Simulation summary

- perovskite SrTiO3 with 1 Hf for Ti in 4 formula units, (001) film at 0% biaxial strain, space group P1: DFT-PBEsol (remark: not checked against measurements; for one orientation of the dopants) ΔE_strain relative to the unstrained structure 1.6 meV per formula unit, mean of the two in-plane principal stresses (tension taken as positive) 0.9 GPa
- TiO2:Al,H (rutile, 1 Al_Ti + 1 H_i in 8 f.u.), most energetically favorable configuration examined, (101) film epitaxially constrained to the SnO2 lattice, symmetry P1: DFT-PBEsol (remark: not checked against measurements; for one orientation of the dopants) ΔE_strain relative to the unstrained structure 116.9 meV per formula unit, mean of the two in-plane principal stresses (tension taken as positive) 9.8 GPa, in-plane strain imposed via the basal lattice parameter (positive = tensile) 3.97 %, in-plane epitaxial strain applied through c (positive for tension) 9.43 %
- SrTiO3 (perovskite, 4 f.u. cell, 1 Ba in place of Sr), (111) epilayer, in-plane strain ε∥ = +2%, space group Pm: r2SCAN+rVV10 (remark: not checked against measurements; for one orientation of the dopants) ΔE_strain relative to the unstrained structure 47.9 meV per formula unit, mean of the two in-plane principal stresses (tension taken as positive) 6.1 GPa
- perovskite SrTiO3 with 4 Ca for Sr in 8 formula units, one quasi-random cell, (001) film at +3% biaxial strain, space group Pm: DFT (LDA) (remark: not checked against measurements; the perovskite cell's tilts and polarity may come from its cation order; for one orientation of the dopants) ΔE_strain relative to the unstrained structure 65.6 meV per formula unit
- Ruddlesden-Popper phase Ba3Hf2O7, (001)-oriented film under +2% biaxial strain, space group I4/mmm: r2SCAN+rVV10 (remark: not checked against measurements; functionals give different space groups) ΔE_strain relative to the unstrained structure 139.1 meV per formula unit, mean of the two in-plane principal stresses (tension taken as positive) 5.7 GPa
- TiO2 (rutile phase, 8-f.u. supercell, 1 Ti replaced with Ge), fully strained epitaxial (101) film on MoO2, P1 phase: DFT (LDA) (remark: not checked against measurements) ΔE_strain relative to the unstrained structure 127.9 meV per formula unit, mean of the two in-plane principal stresses (tension taken as positive) 12.6 GPa, in-plane strain imposed via the basal lattice parameter (positive = tensile) 6.21 %, in-plane epitaxial strain applied through c (positive for tension) -5.42 %
- TiO2 (rutile phase, 8-f.u. supercell, 1 Ti replaced with Si), (110) film coherently strained to MoO2, space group Cm: DFT-PBEsol (remark: not checked against measurements; for one orientation of the dopants) ΔE_strain relative to the unstrained structure 119.7 meV per formula unit, mean of the two in-plane principal stresses (tension taken as positive) -6.5 GPa, in-plane strain imposed via the basal lattice parameter (positive = tensile) 6.48 %, in-plane epitaxial strain applied through c (positive for tension) -4.80 %
- rutile TiO2, (110) film at +3% biaxial strain, space group Ima2: r2SCAN+rVV10 (remark: not checked against measurements) ΔE_strain relative to the unstrained structure 75.1 meV per formula unit, mean of the two in-plane principal stresses (tension taken as positive) 11.2 GPa
- rutile TiO2 supercell (8 formula units) containing 1 oxygen vacancy and 2 Ga substituting for Ti, lowest-energy configuration found, (001) film under +2% biaxial strain, space group P1: r2SCAN+rVV10 (remark: not checked against measurements) ΔE_strain relative to the unstrained structure 23.1 meV per formula unit, mean of the two in-plane principal stresses (tension taken as positive) 5.6 GPa
- perovskite compound PbTiO3, (001) film at +1% biaxial strain, space group Amm2: DFT-PBEsol (remark: not checked against measurements) ΔE_strain relative to the unstrained structure 37.1 meV per formula unit, mean of the two in-plane principal stresses (tension taken as positive) 1.9 GPa
- SrTiO3 (perovskite, 8 f.u. cell, 4 Ca in place of Sr), one quasi-random cell, (001) film clamped to the lattice of LaNiO3, space group Pm: r2SCAN+rVV10 (remark: not checked against measurements; the perovskite cell's tilts and polarity may come from its cation order; for one orientation of the dopants) ΔE_strain relative to the unstrained structure 29.9 meV per formula unit
- TiO2 (rutile phase, 8-f.u. supercell, 1 Ti replaced with Zr), (110) film coherently strained to MoO2, space group Cm: r2SCAN+rVV10 (remark: not checked against measurements; for one orientation of the dopants) ΔE_strain relative to the unstrained structure 234.3 meV per formula unit, mean of the two in-plane principal stresses (tension taken as positive) -14.0 GPa, in-plane strain imposed via the basal lattice parameter (positive = tensile) 4.81 %, in-plane epitaxial strain applied through c (positive for tension) -7.07 %
- perovskite compound CaTiO3, epitaxial (001) film, +1% in-plane biaxial strain, P1 symmetry: r2SCAN+rVV10 (remark: not checked against measurements) ΔE_strain relative to the unstrained structure 13.5 meV per formula unit, mean of the two in-plane principal stresses (tension taken as positive) 3.3 GPa
- TiO2:Al,H (rutile, 1 Al_Ti + 1 H_i in 8 f.u.), lowest-energy configuration found, (001) film under -2% biaxial strain, space group P1: r2SCAN+rVV10 (remark: not checked against measurements) ΔE_strain relative to the unstrained structure 28.0 meV per formula unit, mean of the two in-plane principal stresses (tension taken as positive) -7.6 GPa
- perovskite SrTiO3, (110) film at +3% biaxial strain, space group Cc: r2SCAN+rVV10 (remark: not checked against measurements) ΔE_strain relative to the unstrained structure 97.5 meV per formula unit, mean of the two in-plane principal stresses (tension taken as positive) 8.2 GPa
- perovskite SrTiO3 with 1 Hf for Ti in 4 formula units, (001) film clamped to the lattice of SrRuO3, space group P1: DFT (LDA) (remark: not checked against measurements; functionals give different space groups; for one orientation of the dopants) ΔE_strain relative to the unstrained structure 1.4 meV per formula unit, mean of the two in-plane principal stresses (tension taken as positive) -1.1 GPa, biaxial strain ε (ε > 0 for tension) -0.99 %
- rutile TiO2 with 2 Al for Ti and 1 O vacancy in 8 formula units, lowest arrangement found, (101) film at -2% biaxial strain, space group P1: DFT-PBEsol (remark: not checked against measurements) ΔE_strain relative to the unstrained structure 25.1 meV per formula unit, mean of the two in-plane principal stresses (tension taken as positive) -6.8 GPa
- rutile TiO2 supercell (16 formula units) containing 1 oxygen vacancy and 2 Al substituting for Ti, lowest arrangement found, (101) film at 0% biaxial strain, space group Fmm2: r2SCAN+rVV10 (remark: not checked against measurements; functionals give different space groups; for one orientation of the dopants) ΔE_strain relative to the unstrained structure 0.0 meV per formula unit, mean of the two in-plane principal stresses (tension taken as positive) 0.0 GPa
- rocksalt MgO with 4 Mg replaced by Be in a supercell of 16 formula units, one quasi-random supercell, (001)-oriented film, -1% epitaxial strain, P1 symmetry: DFT (LDA) (remark: not checked against measurements) ΔE_strain relative to the unstrained structure 3.1 meV per formula unit, mean of the two in-plane principal stresses (tension taken as positive) -2.9 GPa
- rutile TiO2, (001) film, 50% of the mismatch with IrO2 accommodated elastically, space group P42/mnm: DFT-PBEsol (remark: not checked against measurements) ΔE_strain relative to the unstrained structure 12.1 meV per formula unit, mean of the two in-plane principal stresses (tension taken as positive) -4.9 GPa, biaxial strain ε (ε > 0 for tension) -1.31 %
- rutile TiO2 supercell (8 formula units) containing 1 oxygen vacancy and 2 Sc substituting for Ti, lowest arrangement found, (110) film clamped to the lattice of IrO2, space group Imm2: r2SCAN+rVV10 (remark: not checked against measurements; for one orientation of the dopants) ΔE_strain relative to the unstrained structure 61.3 meV per formula unit, mean of the two in-plane principal stresses (tension taken as positive) -2.1 GPa, in-plane strain imposed via the basal lattice parameter (positive = tensile) -3.52 %, in-plane epitaxial strain applied through c (positive for tension) 3.47 %
- perovskite cell of 4 SrTiO3 units with co-substitution of 1 Sr by La and 1 Ti by Al, lowest-energy configuration found, (001) film under -2% biaxial strain, space group P2: DFT (LDA) (remark: not checked against measurements; for one orientation of the dopants) ΔE_strain relative to the unstrained structure 32.1 meV per formula unit, mean of the two in-plane principal stresses (tension taken as positive) -6.0 GPa
- TiO2 (rutile phase, 8-f.u. supercell, 1 Ti replaced with Sn), epitaxial (001) film, +2% in-plane biaxial strain, P1 symmetry: r2SCAN+rVV10 (remark: not checked against measurements) ΔE_strain relative to the unstrained structure 26.6 meV per formula unit, mean of the two in-plane principal stresses (tension taken as positive) 6.1 GPa
- SrTiO3 (perovskite, 4 f.u. cell, 1 Zr in place of Ti), fully strained epitaxial (001) film on SrMoO3, P1 phase: DFT-PBEsol (remark: not checked against measurements; for one orientation of the dopants) ΔE_strain relative to the unstrained structure 2.6 meV per formula unit, mean of the two in-plane principal stresses (tension taken as positive) 1.1 GPa, biaxial strain ε (ε > 0 for tension) 0.10 %
- anatase-structured TiO2, (001) film, 50% of the mismatch with SrVO3 accommodated elastically, space group I41/amd: r2SCAN+rVV10 (remark: not checked against measurements) ΔE_strain relative to the unstrained structure 2.2 meV per formula unit, mean of the two in-plane principal stresses (tension taken as positive) 1.8 GPa, biaxial strain ε (ε > 0 for tension) 0.58 %
- perovskite compound BaTiO3, (001) epilayer, biaxial strain -1%, SG Cm: DFT-PBEsol (remark: not checked against measurements; functionals give different space groups) ΔE_strain relative to the unstrained structure 4.4 meV per formula unit, mean of the two in-plane principal stresses (tension taken as positive) -1.2 GPa
- perovskite compound BaZrO3, (001)-oriented film under -1% biaxial strain, space group I4/mcm: DFT (LDA) (remark: not checked against measurements) ΔE_strain relative to the unstrained structure 9.0 meV per formula unit, mean of the two in-plane principal stresses (tension taken as positive) -2.6 GPa
- TiO2 (rutile phase, 8-f.u. supercell, 1 Ti replaced with Si), (001)-oriented film under 0% biaxial strain, space group C2/m: DFT-PBEsol (remark: not checked against measurements) ΔE_strain relative to the unstrained structure 0.0 meV per formula unit, mean of the two in-plane principal stresses (tension taken as positive) 0.0 GPa
- perovskite compound SrTiO3, (111) epi layer, fully strained to BaSnO3, sp. gr. C1c1: DFT (LDA) (remark: not checked against measurements) ΔE_strain relative to the unstrained structure 387.3 meV per formula unit, mean of the two in-plane principal stresses (tension taken as positive) 15.5 GPa, biaxial strain ε (ε > 0 for tension) 6.00 %
- TiO2 (rutile phase, 8-f.u. supercell, 1 Ti replaced with Si), coherent (101) epilayer on IrO2 substrate, SG P-1: DFT-PBEsol (remark: not checked against measurements) ΔE_strain relative to the unstrained structure 4.4 meV per formula unit, mean of the two in-plane principal stresses (tension taken as positive) -0.4 GPa, in-plane strain imposed via the basal lattice parameter (positive = tensile) -1.72 %, in-plane epitaxial strain applied through c (positive for tension) 8.28 %
- rutile TiO2 supercell (8 formula units) containing 1 oxygen vacancy and 2 Al substituting for Ti, lowest arrangement found, (101) film strained 50% of the way to the lattice of SnO2, space group P1: DFT-PBEsol (remark: not checked against measurements) ΔE_strain relative to the unstrained structure 41.5 meV per formula unit, mean of the two in-plane principal stresses (tension taken as positive) 7.3 GPa, in-plane strain imposed via the basal lattice parameter (positive = tensile) 2.43 %, in-plane epitaxial strain applied through c (positive for tension) 4.48 %
- TiO2 (rutile phase, 8-f.u. supercell, 1 Ti replaced with Sn), fully strained epitaxial (101) film on SnO2, P1 phase: DFT-PBEsol (remark: not checked against measurements; for one orientation of the dopants) ΔE_strain relative to the unstrained structure 82.8 meV per formula unit, mean of the two in-plane principal stresses (tension taken as positive) 8.8 GPa, in-plane strain imposed via the basal lattice parameter (positive = tensile) 3.17 %, in-plane epitaxial strain applied through c (positive for tension) 7.99 %